DFT results

| Crystal | Space group | System | Method | Remark | Result |
|---|---|---|---|---|---|
| ZnHOF | R3m | started as Cm | DFT-LDA | - | computed E_g^dir 2.852 eV |
| tetragonal Na₂MoOBr₅ | I4mm, no. 107 | - | DFT (PBEsol) | not the ground state; doubtful | electron effective mass m* 1.21 m_0 |